Calculations on chlorine substituting for molybdenum at the (211) twin boundary in C11b MoSi2 (area per solute atom of 0.85 nm²) with GGA-PBEsol (remark: not checked against measurements; the solute relaxes over 1 Å off that site) yield a ΔE_seg for the lowest-energy segregation site, bulk MoSi2 substitutional reference (negative = attractive) of -2.11 eV.